{"formula": "gaseous 4-NCC6H4NH2⁻", "case": "doublet, anion of: 4-aminobenzonitrile", "xc": "ωB97X-D3(BJ)", "remark": "more diffuse functions might bind the anion more; the ion is at best metastable", "q_Hirshfeld(NH₂ group) [e]": -0.08, "lowest Hirshfeld charge on any C atom not bonded to H [e]": -0.12, "highest Hirshfeld atomic charge of any C without C–H bonds [e]": 0.00, "least positive Hirshfeld partial charge among the CH groups [e]": -0.10, "highest net charge on an individual CH group from Hirshfeld population analysis [e]": -0.06, "Hirshfeld charge of the N atom with no attached H [e]": -0.39}
{"formula": "gaseous 4-NCC6H4NH2⁺", "case": "doublet, cation of: 4-aminobenzonitrile", "xc": "ωB97X-D3(BJ)", "q_Hirshfeld(NH₂ group) [e]": 0.36, "lowest Hirshfeld charge on any C atom not bonded to H [e]": 0.09, "highest Hirshfeld atomic charge of any C without C–H bonds [e]": 0.13, "least positive Hirshfeld partial charge among the CH groups [e]": 0.10, "highest net charge on an individual CH group from Hirshfeld population analysis [e]": 0.12, "Hirshfeld charge of the N atom with no attached H [e]": -0.12}
{"formula": "gaseous 4-FC6H4NH2⁺", "case": "doublet, cation of: 4-fluoroaniline", "xc": "ωB97X-D3(BJ)", "q_Hirshfeld(NH₂ group) [e]": 0.34, "lowest Hirshfeld charge on any C atom not bonded to H [e]": 0.11, "highest Hirshfeld atomic charge of any C without C–H bonds [e]": 0.16, "net Hirshfeld charge on each CH fragment [e]": 0.10, "F partial atomic charge (Hirshfeld) [e]": -0.01, "unpaired spin population on the NH₂ group from Hirshfeld analysis": 0.29}
{"formula": "gaseous 4-CF3C6H4NH2⁺", "case": "doublet, cation of: 4-(trifluoromethyl)aniline", "xc": "ωB97X-D3(BJ)", "q_Hirshfeld(NH₂ group) [e]": 0.37, "lowest Hirshfeld charge on any C atom not bonded to H [e]": 0.04, "highest Hirshfeld atomic charge of any C without C–H bonds [e]": 0.25, "least positive Hirshfeld partial charge among the CH groups [e]": 0.09, "highest net charge on an individual CH group from Hirshfeld population analysis [e]": 0.11, "partial charge per F atom (Hirshfeld) [e]": -0.07}